Computed values

GeS in F-43m; LDA; energy difference ΔE vs. the rock salt (B1) structure 399.1 meV per atom
yttrium sulfide (YS) in No. 216; vdW-DF-cx (remark: doubtful: it includes the strain energy of another functional's geometry); energy difference ΔE vs. the rock salt (B1) structure 533.9 meV per atom
wurtzite ZnSe in P63mc; rSCAN (remark: doubtful: it includes the strain energy of another functional's geometry); energy difference ΔE vs. the rock salt (B1) structure -330.2 meV per atom
lithium chloride (LiCl) in No. 221; LDA; energy difference ΔE vs. the rock salt (B1) structure 282.9 meV per atom
bismuth telluride (BiTe) in No. 216; PET-MAD-S 1.6 (machine-learned potential); energy difference ΔE vs. the rock salt (B1) structure 385.7 meV per atom